DFT results

With HSE, we obtain for CrPt₃Se₈ (P2/m) a largest spin moment on one atom of 3.106 μB.
With GGA-PBE, we obtain for Al₃InGaAs₅ (Pm) a mean electron effective mass of 0.07 m_e.
Calculations on Sn substituting for Si in YIr2Si2 (I4/mmm) (1 in 10) with GGA-PBEsol yield a density of states within about 0.4 eV of the Fermi level of 0.331 states/eV per atom.
With GGA-PBE, we obtain for the point defect Liᵢ (q = 0) in wurtzite ZnS (36-atom cell, Zn-rich) (remark: doubtful: it includes the strain energy of another functional's geometry) a formation energy of 1.38 eV.